formula; space group; system; method; computed energy gap [eV]
CsRbK2Pt2Te4; C2; +1% biaxial strain in the (010) plane; DD-r2SCANH+SOC; 1.9